Simulation summary

HSE06 on r2SCAN geometries run on beta-Ga2O3 (C2/m) containing 3.2×10²¹ bromine atoms per cubic centimeter in place of 5.56% of its oxygen atoms, periodic array of neutral dopants, site beside 3 Ga (1 of them tetrahedral), at the undoped r2SCAN lattice, no spin-orbit coupling (remark: this method missed its lab check; forms that distort the whole host were lower) finished: rigid-band optical effective mass of the undoped host along the a axis at the same electron density = 0.591 m0, b-axis optical mass m*_opt (undoped host, rigid bands, same electron concentration) = 0.556 m0, m*_opt ⊥ ab (rigid-band model of the undoped host at the same electron density) = 0.546 m0